With ωB97M-V/SMD//B3LYP-D4, we obtain for TS1 for Ga–O cleavage by HF in the Ga2O3 cluster model Ga(OH)F(H2O)-OGa(OH)2(H2O) in aqueous solution (3 further explicit waters, etchant at 1 mol/L, a path on which the metal first binds the new group; at this point: Ga-F forms and H transfer) a Wiberg bond index of the Ga–O bond to the leaving group of 0.48, an intrinsic atomic orbital (IAO) charge on the Ga center of 1.39 e, an IAO charge on the leaving O of -0.83 e and a Wiberg bond index of the forming Ga–F bond of 0.16.
Calculations on O-site S (S_O) in ordered Hf0.5Zr0.5O2 in Pc, monoclinic (polar orthorhombic phase, Hf and Zr in alternate (001) planes, charge +1, spin 1/2, on the O site with 2 Hf and 1 Zr at a mean 2.11 Å, about C1 symmetry, nucleus: S with 2 Hf at 2.37 to 2.47 Å, 1 Zr at 2.50 Å and 2 O at 2.60 to 2.65 Å, part of the defect and with the most spin) with PBEsol on HSE06 geometries (remark: this charge is never the stable one; the isotropic part lacks core polarization) yield an A_iso(³³S) of 24.8 MHz and an anisotropic ³³S hyperfine parameter b (A∥ = a + 2b) of 58.6 MHz.
Calculations on Hf-site Si neighboring Hf-site Si (Si_Hf–Si_Hf) in ferroelectric orthorhombic HfO2 (charge +1, spin 1/2, about C1 symmetry, nucleus: O with 1 Si at 1.81 Å and 2 Hf at 2.32 to 2.65 Å, with the most spin) with HSE06 (remark: a lower, rearranged state exists; the electron may be partly the host's own) yield a smallest-magnitude principal value of the ¹⁷O hyperfine tensor of 63.9 MHz, an intermediate-magnitude principal value of the ¹⁷O hyperfine tensor of 64.0 MHz, a principal component of A(¹⁷O) with the largest absolute value of -280 MHz and a core contribution to the ¹⁷O Fermi contact term of 98.9 MHz.
With r2SCAN on HSE06 geometries, we obtain for Al-site Na (Na_Al) in AlN (charge +1, spin 3/2, about C3v symmetry, nucleus: Al with 4 N at 1.86 to 1.90 Å, 3.22 Å from the atom with the most spin, mean of 3 alike) (remark: the isotropic part lacks core polarization) a ²⁷Al isotropic hyperfine coupling constant of -4.35 MHz and a b(²⁷Al) = (A_∥ − A_iso)/2 of 0.22 MHz.
With a collision-limit estimate on ωB97M(2)//PBE0-D3(BJ), we obtain for the gas-phase reaction [InMe2(NEt2)]2 → 2 InMe2(NEt2) (remark: not checked against measurements) a common logarithm of an upper bound on the high-pressure-limit rate constant in s⁻¹ at 200 °C of -2.1 and a common logarithm of an upper bound on the high-pressure-limit rate constant in s⁻¹ at 300 °C of 1.8.
With r2SCAN+rVV10, we obtain for the reaction Si-O + HBr → Si-Br + H-O of one molecule with one Si-O bond in BPSG dielectric containing three boron and two phosphorus atoms per 14 silicon atoms (represented by Si28B6P4O75) (at one 1.62 Å bond picked for a low transition state, with the attacked Si bonded to 4 O, and the leaving O to 2 Si at an angle of 137° to the bond) (remark: this method missed its lab check on reaction energies; the glass is a bond-switching model) a free energy change of the reaction at 25 °C with every gaseous species at 1 bar of 1.28 eV, a free energy change of the reaction at 400 °C with every gaseous species at 1 bar of 1.85 eV and a free energy change of the reaction at 900 °C with every gaseous species at 1 bar of 2.58 eV.
With r2SCAN with semicore states, we obtain for an O atom (bonded to 1 In, 1 Ga and 1 Zn at 1.83 to 2.25 Å) in amorphous In-Ga-Zn oxide (In:Ga:Zn = 3:2:1) (defect-free, quenched sample 4) (remark: such values missed their lab check; a learned potential made the glass) a C_Q(¹⁷O) of 5.21 MHz.
With LAK on r2SCAN geometries, we obtain for an O atom (bonded to 1 In and 3 Ga; 2.91 Å from the defect) at an O vacancy holding one H (charge -1; as H on metal; the missing O was bonded to 2 In and 2 Ga; nearest metals Ga at 2.3 Å, In at 2.3 Å, Ga at 2.5 Å, In at 2.7 Å and Ga at 2.8 Å) in amorphous oxide of In and Ga in the atomic ratio 1:1 (remark: such values missed their lab check; a learned potential made the glass; it may ionize in a larger cell; metals trap two of the electrons, and in HSE06 such forms are almost never as stable as charge +1) a C_Q(¹⁷O) of 2.00 MHz.
Calculations on the reaction Mo(PhMe)2* → Mo(cyclo[C(CH2)CHCHCHCHCH])(PhMe)* + H* on Mo(110) precovered with 9.1 CO per nm² (1.75 nm² cell) with harmonic transition-state theory on optB88-vdW//rev-vdW-DF2 (remark: the same calculation in rev-vdW-DF2 missed its lab check on clean surfaces' barriers; may be too fast, as any rise to the separated fragments isn't counted) yield a log10 of the forward rate constant in s⁻¹ at 200 °C of 10.6, a log10 of the forward rate constant in s⁻¹ at 300 °C of 11.1 and a log10 of the forward rate constant in s⁻¹ at 400 °C of 11.4.
Calculations on an individual Bi atom on an uncovered MgO(100) substrate with transition-state theory on r2SCAN+rVV10 (remark: this method missed its lab check on barriers; assumes that the spin changes freely along the path; the prefactor is assumed, and may be tenfold off; only a scale, as the barrier is under 3 kT) yield a k_hop per path along the easiest direction (T = 100 °C) of 6.7e+11 s⁻¹, a k_hop per path along the easiest direction (T = 250 °C) of 1.9e+12 s⁻¹ and a k_hop per path along the easiest direction (T = 400 °C) of 3.6e+12 s⁻¹.
Calculations on Sc on Ga's site next to a vacancy of N in wurtzite GaN in P63mc (charge +2, spin 1/2, about Cs symmetry, nucleus: Ga with 4 N at 1.93 to 2.00 Å, 5.52 Å from the atom with the most spin, mean of 2 alike) with r2SCAN on HSE06 geometries yield a ⁶⁹Ga nuclear quadrupole coupling eQV_zz/h of 15.0 MHz and a local spin population from Voronoi analysis of 0.005 electrons.
With rev-vdW-DF2, we obtain for the band of the bend of OH bonded to Ga (the lower in wavenumber of 2 such; one mode per cell) at the reacting site after the step O-H* + AlMe3 → O-AlMe2* + CH4 on amorphous InGaZnO4 surface carrying 6.9 × 10¹⁴ OH/cm² (1.2 nm² cell) (remark: such values missed their lab check in r2SCAN+rVV10; one small patch, and a learned potential made the glass; the product may have lower forms) a vibrational frequency in the harmonic approximation of 844 cm⁻¹.
With r2SCAN ΔSCF on r2SCAN+rVV10 geometries, we obtain for a Si atom (in SiH2; bonded to 2 H, and to 2 O of the surface) of the adsorbed product of the step O-H* + O-SiH3* → (O)2SiH2* + H2 (earlier: SiH3(NiPr2) binds at O-H and loses NiPr2 as HNiPr2) on hydroxylated (0001) surface of α-Al2O3 with a bridging OH density of 15.3 nm⁻² (coverage 0.73 per nm²) (remark: its lab check passed, but had no case like this; the product may have lower forms) a Si 2p3/2 binding energy (referenced to the vacuum level of the adsorbate-free surface, calibrated to one measured line) of 105.51 eV.
With HSE06-D3(BJ)//r2SCAN+rVV10 with a CCSD(T) cluster correction, we obtain for the reaction N-SiH2(NH2)* + NH3 → N-SiH(NH2)2* + H2 (co-reactant's ligand exchange; following N-H* + SiH2(NEt2)2 → N-SiH2(NEt2)* + HNEt2 and then N-SiH2(NEt2)* + NH3 → N-SiH2(NH2)* + HNEt2; the grafted Si is bonded to one NH of the surface) on β-Si3N4(0001) terminated with 6.0 NH2 and 6.0 NH groups per nm² (1.50 nm² cell) (remark: r2SCAN+rVV10 missed its lab check on barriers) an E_a (from the adsorbed state) of 1.58 eV, an E(TS) − E(separated reactants) of 1.19 eV and a reverse activation barrier E_a,r with respect to the adsorbed products of 1.76 eV.
With r2SCAN+rVV10, we obtain for tetragonal (P42/nmc) ZrO2 with uncompensated vacancies on 1.56% of the O sites (clamped to the polar phase's (111) plane at +2% biaxial strain, in its own lowest orientation, Zr32O63 cell) a mean interatomic distance from Zr to its bonded neighbors of 2.149 angstrom.
With r2SCAN+rVV10, we obtain for a free-standing (100) film of 6 cation layers cut from cubic (fluorite, Fm-3m) CeO2 (with 1 × (O replaced by NH) on each face per 29 Å² cell) (remark: the same calculation in HSE06 missed its lab check; sensitive to the arrangement of H; the k-mesh can miss a band edge) an ionisation potential from the bulk valence band maximum averaged over the two faces of 6.86 eV.
With r2SCAN, we obtain for In diffusion via vacancies in HfC in Fm-3m, cubic (on C's site, paired with a vacancy of C) (remark: this method missed its lab check) an activation energy for diffusion with a frozen-in vacancy concentration of 3.63 eV.
With rev-vdW-DF2 on r2SCAN+rVV10 geometries, we obtain for the reaction Nb-O + NH3 → Nb-NH2 + H-O of one molecule with one Nb-O bond in a-Nb2O5 (at one 2 Å bond picked as typical, with the attacked Nb bonded to 6 O, and the leaving O to 2 Nb at an angle of 148° to the bond) (remark: not checked against measurements; a learned potential made the glass; other bonds change too; the search is unsure in glasses with a metal) a reactant complex energy with respect to the isolated molecule and the empty glass of -0.81 eV.
With RPBE + transition-state theory with a kT/h prefactor, we obtain for a Ge dangling bond back-bonded to three Ge atoms near the GeO2/Ge(111) interface (1.0 Å into the Ge from interface 1, total charge 0, reaction: Ge• + H2 → Ge-H + H) (remark: one path at one site in one model; the released atom ends up bonded, not free; may include a change elsewhere in the stack; the reactants have a lower arrangement; not checked against measurements) a log10 k_f (k_f in s⁻¹, ZPE-corrected) at 125 °C of 3.0 and a log10 k_f (k_f in s⁻¹, ZPE-corrected) at 400 °C of 7.3.
With detailed balance with unit sticking on rev-vdW-DF2, we obtain for MeCpH adsorbed on Si-terminated HfSi(210) (axes b < c < a) (MeCpH: 1-methylcyclopentadiene) (remark: this method missed its lab check on binding energies) a log10(k_d/s⁻¹) for desorption at 200 °C of 5.5, a log10(k_d/s⁻¹) for desorption at 300 °C of 7.7 and a log10(k_d/s⁻¹) for desorption at 400 °C of 9.2.
Calculations on an O atom (bonded to 1 In and 2 Ga; to 1 In, 1 Ga and 1 Zn without the defect; 2.62 Å from the defect) at interstitial H (charge -1; as H on metal; nearest metals Zn at 1.6 Å, Ga at 1.7 Å, Ga at 3.2 Å, Ga at 3.5 Å and Zn at 3.6 Å) in amorphous In-Ga-Zn oxide (In:Ga:Zn = 2:3:1) with HSE06 on r2SCAN geometries (remark: such values missed their lab check; a learned potential made the glass; usually not the lowest form at this charge) yield a C_Q(¹⁷O) of 4.92 MHz.
Calculations on the gas-phase reaction e + MgCl(NiPr2) → Mg(NiPr2)⁺ + Cl + 2e with rearrangement of the fragment ion with B2GP-PLYP-D3(BJ)//ωB97X-D3(BJ) (remark: not checked against measurements) yield a thermodynamic threshold energy at 0 K of 11.33 eV.
Calculations on wurtzite-type AlN with yttrium substituted on 8.33% of the cation sites ((0001) film at +1% biaxial strain, one quasi-random Al44Y4N48 cell, lowest unconstrained path found for polarization reversal in 48 formula units) with HSE06 on r2SCAN+rVV10 geometries (remark: not checked against measurements) yield a polarization switching barrier of 65.7 meV per formula unit.
With RPBE ΔSCF on r2SCAN+rVV10 geometries, we obtain for a Cl atom (bonded to Mo) of intact adsorbed MoCl5 on bare Al(111) (coverage 0.91 per nm²) (remark: not checked against measurements; may be in another magnetic state; a charge-transfer final state, so the main line may lie higher) a ΔBE(Cl 2p3/2) vs. Cl bonded to H in HCl(g) (adsorbate-free surface work function Φ added) of -6.75 eV.
With rev-vdW-DF2, we obtain for the reaction Ru(EtCp)(dmpd)(g) + 10 O3(g) → Ru(s) + 14 CO2(g) + 8 H2(g) + 2 H2O(g) (dmpd: 2,4-dimethylpentadienyl) (remark: this method missed its lab check, putting depositions too far uphill) an electronic energy change of the reaction, ΔE of -72.25 eV, a Gibbs reaction energy at 200 °C, all gases at 1 bar each of -81.23 eV, a Gibbs reaction energy at 300 °C, all gases at 1 bar each of -82.89 eV and a Gibbs reaction energy at 400 °C, all gases at 1 bar each of -84.55 eV.
Calculations on Al(CH3)3* dissociation into Al(CH3)2* and CH3* on Cl-precovered Rh(111) (6.0 Cl/nm²) (1.01 nm² cell) with harmonic transition-state theory on r2SCAN+rVV10//rev-vdW-DF2 (remark: the same calculation in rev-vdW-DF2 missed its lab check on clean surfaces' barriers; the layer rearranges into a higher form than its reference, and a lower one may exist; any barrier to entering the layer is left out; the slab's lower magnetic state isn't used; may be too fast, as any rise to the separated fragments isn't counted) yield a log10 of the probability of reaction per impinging gas molecule at 300 °C, provided the layer does not block it of 0.0.
Calculations on initially bare Nb(110), after adsorbing 4.3 I per nm² (0.92 nm² cell) with r2SCAN+rVV10 yield a broken backbonds per supercell of 0.
With RPBE on r2SCAN geometries, we obtain for dissolved Mg in TiSi in Pnma (rich limits set by the pure elements or spontaneous vacancies, ignoring other compounds) (remark: not checked against measurements) an equilibrium E_a for interstitial diffusion from the ground-state site, Ti-rich of 5.94 eV and an equilibrium E_a for interstitial diffusion from the ground-state site, Si-rich of 6.22 eV.
Calculations on a single chromium adatom at an A-type step, with its square microfacet, on Pd(111) with RPBE (remark: the slab's magnetism may be an artefact) yield a ΔE(terrace → step foot) of -0.838 eV.
Calculations on Ti5Si3 in P63/mcm (Mn5Si3-type structure, in tension along [2-1-10], other stresses relaxed) with r2SCAN (remark: run without spin, though a magnetic state lies lower at the highest stress) yield a transverse strain ε_⊥ orthogonal to [0001] and the load under an applied tensile strain of 15% of -4.1 %, a transverse strain ε_⊥ orthogonal to [0001] and the load under an applied tensile strain of 17.5% of -4.6 %, a transverse strain ε_⊥ orthogonal to [0001] and the load under an applied tensile strain of 20% of -5.1 % and a transverse strain ε_⊥ orthogonal to [0001] and the load under an applied tensile strain of 22.5% of -5.6 %.
Calculations on Cu at an interstitial site (Cu_i) in GaSb (charge +1) with PBEsol yield a distance between Cu and its 3 nearest Ga neighbours of 2.58 angstrom and a distance between Cu and its 3 nearest Sb neighbours of 2.64 angstrom.
With r2SCAN with semicore states, we obtain for an O atom (bonded to 3 In and 1 Ga at 1.93 to 2.36 Å) in amorphous oxide of In and Ga in the atomic ratio 2:1 (defect-free, quenched sample 5) (remark: such values missed their lab check; a learned potential made the glass) a C_Q(¹⁷O) of -3.14 MHz.